DFT results

Q: What does HSE03 give for ZrTiWSi2 (Cmmm)?
A: The B_0 is 189 GPa.

Q: What does DFT-PBEsol give for a film, in (100) orientation, of Ag4Al3 (~11 Å thick ({211} of the parent cubic lattice), outermost Ag replaced by Li)?
A: The DOS within ~0.2 eV of E_F is 0.311 states/eV per atom.

Task: estimate the DFT-PBEsol result for Cd3Zn3S2Te3Se (Pm).
Answer: heat of formation -0.49 eV atom⁻¹

Q: What does rVV10 give for a palladium-for-tin substitution (Pd_Sn) (6-fold site) in Sn3O4 (P21/c) (1-in-12 replacement)?
A: The lattice parameter along the a axis is 8.287 Å, the unit-cell parameter b is 4.946 Å, the length of lattice vector c is 5.825 Å, the avg. dopant–NN distance (6 neighbors) is 2.055 Å and the lattice volume change on a per-atom basis is -1.298 %.

Q: What does DFT (LDA) give for the Li4SeO5 (001) surface (C2/c) (11.6 Å thick film)?
A: The EA is 2.85 eV.

Q: What does hybrid DFT (HSE06) give for a barium-for-strontium substitution (Ba_Sr) in SrCuP (P-6m2) (1-in-8 replacement)?
A: The DOS within ~0.4 eV of E_F is 0.086 states/eV per atom.

Q: What does PBEsol0 give for Cd3Hg3SeTe5 (P3m1)?
A: The theoretical largest gap near E_F is 0.832 eV and the theoretical HOMO-LUMO energy gap ΔE_HL is 0.832 eV.

Task: estimate the Stillinger-Weber (force field) result for Cd2HgSe2Te (P3m1).
Answer: second-order elastic constant C44 21.08 GPa, VRH Poisson's ratio 0.296, longitudinal sound velocity v_l (polycrystalline) 3.436 km/s, aggregate shear-wave velocity V_S 1.850 km/s and Debye characteristic temperature from elastic data 198.8 K

Q: What does SevenNet-0 (machine-learned potential) give for KTi3O6 (P21/m)?
A: The Hill shear modulus is 45.94 GPa, the VRH-averaged elastic modulus E is 117.8 GPa, the VRH Poisson's ratio is 0.282, the longitudinal sound velocity v_l (polycrystalline) is 6.370 km/s, the aggregate shear-wave velocity V_S is 3.510 km/s and the Debye characteristic temperature from elastic data is 503.0 K.

Q: What does PET-MAD-S 1.6 (machine-learned potential) give for the neutral tantalum vacancy (V_Ta) in Ta2Mn (I4/mmm) (27-site supercell, μ_Ta at the Ta-rich limit)?
A: The formation energy is 3.23 eV.

Task: estimate the PET-OMat-S (machine-learned potential) result for Cs2Cu2SSe (Amm2).
Answer: Hill shear modulus 6.25 GPa, VRH-averaged elastic modulus E 16.43 GPa, VRH Poisson's ratio 0.314, longitudinal sound velocity v_l (polycrystalline) 2.439 km/s, aggregate shear-wave velocity V_S 1.270 km/s and Debye characteristic temperature from elastic data 128.2 K

Task: estimate the DFT-PBEsol result for the Sc5BiTe4 (010) surface (Immm) (5.8 Å thick film).
Answer: workfunction 3.77 eV